formula, system, theory, remark, closest F(ads)–Si(surf) contact [angstrom]
"F* on O-precovered, Si-terminated tetragonal WSi2(112) (4.8 O/nm²)", slab area 1.24 × 10⁻¹⁴ cm² per cell, rev-vdW-DF2, the surface itself rearranges, 1.61
atomic F adsorbed on Si-terminated Mo3Si(110) precovered with 14.8 Si per nm², 1.35 nm² cell, rev-vdW-DF2, "the surface itself rearranges; the layer rearranges into a higher form than its reference, and a lower one may exist; an adsorbed state may be short-lived; the layer has a lower arrangement that the search missed", 1.62